DFT results

1. amorphous In-Ga-Zn oxide (In:Ga:Zn = 2:1:1), In atom (bonded to 5 O; 3.72 Å from the defect) at an O vacancy holding one H (charge +1; as H on metal; the missing O was bonded to 3 In and 1 Ga; nearest metals In at 2.0 Å, Ga at 2.0 Å, In at 2.7 Å, In at 3.3 Å and Ga at 3.6 Å): r2SCAN (remark: not checked against measurements; a learned potential made the glass; without the cell's charged background, about 0.2 eV higher per unit of positive charge; with the core hole its sign may differ) initial-state In 1s core-level binding energy shift relative to the In average in the defect-free film -0.66 eV, initial-state chemical shift of the In 1s XPS binding energy from the same atom's defect-free value -0.01 eV
2. tungsten (W) [No. 229], S_W at the unstable stacking fault along the 1/2[11-1] slip path on (112): PBEsol on r²SCAN geometries (remark: not checked against measurements; a lower structure may be missing) segregation energy at the site closest to the fault plane (negative = bound) -1.724 eV
3. gas-phase DEA pathway of Mg(CF3)Cl with MgCl⁻ as the ionic fragment and CF3 as the neutral fragment: ωB97M-V//ωB97X-D3(BJ) (remark: not checked against measurements) reaction threshold energy from thermochemistry at 0 K 1.29 eV
4. Mo((CH3)3CN)2(N(CH3)2)2 adsorbed on Mo(110) precovered with 9.1 H per nm², 1.75 nm² surface supercell: optB88-vdW//rev-vdW-DF2 (remark: the same calculation in rev-vdW-DF2 missed its lab check on clean surfaces) E_ads (negative if bound) -4.20 eV, ΔΔE_ads vs. clean surface (positive = weaker binding) 0.48 eV
5. wurtzite ZnO [P63mc], vacancy of O next to a vacancy of O, net spin 0 μB at charge +2 and 1 μB at charge +1: r2SCAN (remark: one charge is never the lowest (negative U); from an extrapolated curve; such values missed their lab check) reorganization energy in charge state +1, from the optimized geometry of charge state +2 0.84 eV, Huang–Rhys factor S for relaxation in charge state +1 from the geometry of charge state +2 52
6. Ge–Si bond cleavage in GeH(SiH3)(OH)-SiH3 (a cluster model of SiGe) by F⁻ in aqueous solution, direct mechanism with no adduct intermediate, 3 additional explicit waters, etchant concentration 1 mol/L: LC-ωPBE-D3(BJ)/SMD//B3LYP-D4 (remark: this method missed its lab check; no saddle was found, so a constrained structure stands in for it) Gibbs free energy of the first transition state (Ge-F bond formation and Ge-Si bond cleavage) relative to the separated reactants at 25 °C 155.9 kJ/mol
7. silicon (Si), gold-hydrogen pair (Au_Si–H_i), spin magnetic moments of 1 and 2 μB in charge states +1 and 0, respectively: HISS (remark: the spin is unsure; such values missed their lab check) reorganization energy in charge state +1, from the optimized geometry of charge state 0 0.11 eV, Huang–Rhys factor S for relaxation in charge state +1 from the geometry of charge state 0 4.7, effective phonon energy at charge +1, +1/0 configuration coordinate 23 meV, reorganization energy in charge state 0, from the optimized geometry of charge state +1 0.11 eV, Huang–Rhys factor S for relaxation in charge state 0 from the geometry of charge state +1 4.9, effective phonon energy at charge 0, +1/0 configuration coordinate 23 meV
8. RuAl(110) with 4.0 Cl per nm² on its terrace, etch step *AlCl + *Cl → AlCl2(g) (the Al is an adatom, and takes Cl from the terrace), 1.00 nm² cell: r²SCAN+rVV10 (remark: not checked against measurements; r2SCAN+rVV10's magnetism here may be an artefact; the open-shell product is less sure) reaction energy with the separated products as the final state 3.98 eV, desorption energy of the product molecule 3.72 eV, desorption energy of the gaseous product relative to its most stable adsorbed state found 3.82 eV
9. the gas-phase dissociative ionization e⁻ + WO3 → WO2 + O⁺ + 2 e⁻: r²SCAN-D4//ωB97X-D3(BJ) (remark: not checked against measurements) reaction threshold energy from thermochemistry at 0 K 20.05 eV
10. α-quartz SiO2 [P3221], Au on Si's site, charge 0, spin 1/2, about C1 symmetry, nucleus: O with 1 Si at 1.65 Å and 1 Au at 1.88 Å, with the most spin: r²SCAN on HSE06 geometries (remark: the sign means little, as η is near 1) ¹⁷O quadrupolar coupling constant CQ -7.52 MHz
11. amorphous indium gallium zinc oxide (In:Ga:Zn = 2:1:3 in atomic ratio) with interstitial hydrogen, two H–Zn bonds (1.67 Å, 1.69 Å), first O neighbour of H at 2.57 Å, defect in the -1 charge state: r2SCAN (remark: a learned potential made the glass; this method's wavenumbers just missed their lab check) highest hydrogen mode frequency, harmonic 1506 cm⁻¹, Bader charge of the hydrogen atom -0.45 e
12. *CHCO + *O → *CCO + *OH on Cu(111): r²SCAN+rVV10//rev-vdW-DF2 (remark: not checked against measurements) reaction energy relative to isolated adsorbed species, without coadsorbate interactions -0.65 eV
13. formation of NH2* and H* from NH3* on the Ru(0001) slab with EtCp preadsorbed at a surface density of 1.3 nm⁻², 1.59 nm² surface supercell: harmonic transition-state theory on optB88-vdW//rev-vdW-DF2 (remark: the same calculation in rev-vdW-DF2 missed its lab check on clean surfaces' barriers) log10 of the forward rate constant in s⁻¹ at 200 °C 1.7, log10 of the forward rate constant in s⁻¹ at 300 °C 3.7, log10 of the forward rate constant in s⁻¹ at 400 °C 5.1, base-10 logarithm of the per-site reverse rate constant in s⁻¹ at 300 °C and unit coverages 2.0
14. interfacial Si dangling bond (O₂Si back-bonds) at the Si(111)/SiO2 interface, 1.4 Å into the amorphous SiO2 from interface 1, total charge +1, reaction: Si-H + H on an anion → bare Si + H2: r2SCAN (remark: one path at one site in one model; the reactants have a lower arrangement; only H's modes are counted; the same calculation in HSE06 missed its lab check) zero-point energy correction to the forward activation energy, with hydrogen -0.176 eV, ZPE correction to the forward barrier (D) -0.125 eV, ZPE(transition state) − ZPE(final state) for hydrogen -0.029 eV, zero-point energy correction to the reverse barrier for deuterium -0.021 eV, zero-point energy correction to the reaction energy, with hydrogen -0.147 eV, ZPE correction to ΔE_rxn with D in place of H -0.104 eV
15. diamond-cubic Ge [Fd-3m], O on Ge's site, in its lowest form at each charge: HSE06 formation enthalpy change ΔHf of the defect (q = -2, EF = E_VBM) at -1.5% hydrostatic volumetric strain -64 meV, formation enthalpy change ΔHf of the defect (q = -2, EF = E_VBM) at +1.5% hydrostatic volumetric strain 50 meV, ΔEf at -2% biaxial strain in the (001) plane, lowest-energy defect orientation, q = -2, EF = E_VBM -564 meV, ΔEf at +2% biaxial strain in the (001) plane, lowest-energy defect orientation, q = -2, EF = E_VBM -411 meV, change in defect formation energy at -1% strain under uniaxial stress along [110] for charge state -2, most favorable orientation, Fermi level at the VBM -292 meV, change in defect formation energy at +1% strain under uniaxial stress along [110] for charge state -2, most favorable orientation, Fermi level at the VBM -95 meV
16. thermal ALD of NiSi on Ni/Si-terminated NiSi(111) from NiCp2, then SiH2I2, doses: 10 Pa for 2 s then 100 Pa for 10 s, with 5 s purges: a mean-field microkinetic model on optB88-vdW//rev-vdW-DF2 (worse than guessing on published processes) (remark: this model missed its lab check; the model has no sink for the precursor's carbon, so any that stays limits growth; some by-products' volatility is assumed; no growth of NiSi, with solid C favoured; that may be false, as this functional puts deposition too far uphill) net number of Ni atoms deposited per unit area per cycle at 400 °C 0.00 atoms/nm², net number of Si atoms deposited per unit area per cycle at 400 °C 0.00 atoms/nm²
17. the gas-phase reaction BiMe2(NMe2) → BiMe2 + NMe2: a collision-limit estimate on PBE0-D3(BJ) (remark: not checked against measurements) upper-bound log10 k(p→∞) at 200 °C, with k in s⁻¹ 0.3, upper-bound log10 k(p→∞) at 300 °C, with k in s⁻¹ 3.6, upper-bound log10 k(p→∞) at 400 °C, with k in s⁻¹ 5.8
18. the gas-phase reaction SiBr(CH3)3 → C2H6 + SiBrCH3: CCSD(T)//PBE0-D3(BJ) (remark: not checked against measurements) ΔH_298K of reaction 243.1 kJ/mol
19. gas-phase ZrOBr fragmenting into ZrO and atomic bromine: B2GP-PLYP-D3(BJ)//ωB97X-D3(BJ) (remark: not checked against measurements; a ground state's spin is unsure) bond dissociation energy at 0 K 4.24 eV
20. Al2O3(0001) (α phase, fluorinated, bridging F: 15.3 nm⁻²), O atom (bonded to F and 2 Al of the surface) of reacted atomic O (turned into FO (with F from the slab, on Al)), θ = 0.73 nm⁻²: r²SCAN ΔSCF on r²SCAN+rVV10 geometries (remark: not checked against measurements; other products may be lower; less sure, as electrons probably drifted into a level that the hole pulls down) O 1s CLS relative to O coordinated to 2 H in an isolated H2O molecule 0.54 eV, electronic relaxation part of the oxygen 1s XPS shift, referenced to O attached to 2 H in H2O vapour -2.78 eV
21. diamond (carbon), substitutional aluminum dopant (AlC), defect charge of -1: r2SCAN interatomic separation r(Al-C) for the 4 C atoms closest to Al 1.77 Å, Al–C stretching force constant for the 4 nearest C neighbors 27.6 eV/Å²
22. beta-Ga2O3 [C2/m], Li on Ga's site, tetrahedral Ga site, charge -2, no free-carrier scattering, 1e20 defects/cm³: r²SCAN + T-matrix and Boltzmann transport (remark: this method missed its lab check on dopants that give free carriers; the defect's scattering is probably a little low; the change in the bonds probably reaches beyond the atoms calculated; the longest shear waves are probably too slow) avg. phonon-defect relaxation rate 1/τ_def (f = 1 THz) 0.34 ns⁻¹
23. SiBrI* → SiBr* + I* on the Si-terminated tetragonal MoSi2(112) surface: harmonic transition-state theory on rev-vdW-DF2 (remark: this method missed its lab check on barriers; the surface itself rearranges) base-10 logarithm of the per-site reverse rate constant in s⁻¹ at 300 °C and unit coverages 9.0
24. tungsten disilicide (WSi2) [No. 139], Mo solute, Δμi ≤ 0 and vacancy E_f ≥ 0 as the only bounds on the rich limits, no limits from other compounds: PBEsol on r²SCAN geometries (remark: the same calculation in r2SCAN missed its lab check; may not be converged with the cell's size; this route is in doubt) W-rich equilibrium activation enthalpy of diffusion via V_W, with its most stable site as the zero of energy 10.13 eV, activation energy for W-vacancy-mediated diffusion at equilibrium under Si-rich conditions, referenced to the most stable site 8.79 eV